{"formula": "Ba₂GeH₄", "sg": "Fmm2, No. 42", "xc": "HSE06 hybrid DFT", "formation energy per atom [eV/atom]": -0.45}
{"formula": "defect chalcopyrite cadmium gallium telluride", "sg": "I4̄, No. 82", "xc": "DFT (PBE)", "formation energy per atom [eV/atom]": -0.38}
{"formula": "Co₂Cs₅O₇", "sg": "P1̄, No. 2", "xc": "r2SCAN+U", "formation energy per atom [eV/atom]": -1.33}
{"formula": "Cs₂P₄O₁₁", "sg": "C2, No. 5", "xc": "r2SCAN meta-GGA", "formation energy per atom [eV/atom]": -2.27}
{"formula": "ε-silver vanadium oxide", "xc": "r2SCAN meta-GGA", "formation energy per atom [eV/atom]": -2.12}
{"formula": "CuAgTl₂F₆", "sg": "Fm3̄m, No. 225", "xc": "r2SCAN meta-GGA", "formation energy per atom [eV/atom]": -1.79}
{"formula": "europium(II) sulfate (EuSO₄)", "sg": "Cmcm, No. 63", "xc": "DFT (PBE)", "formation energy per atom [eV/atom]": -2.11}
{"formula": "GaZn₂Ge₂As₅", "sg": "C2, No. 5", "xc": "r2SCAN meta-GGA", "formation energy per atom [eV/atom]": -0.26}
{"formula": "InSr₆SbO₂", "sg": "Fm3̄m, No. 225", "xc": "DFT (PBE)", "formation energy per atom [eV/atom]": -1.48}
{"formula": "tetragonal V₂O₅P", "xc": "r2SCAN+rVV10", "formation energy per atom [eV/atom]": -2.58}
{"formula": "Zr3Pt3Sb4", "sg": "I-43d", "xc": "DFT (PBE)", "formation energy per atom [eV/atom]": -0.80}
{"formula": "MoLa₂O₆", "sg": "I4₁/acd, No. 142", "xc": "r2SCAN meta-GGA", "formation energy per atom [eV/atom]": -3.18}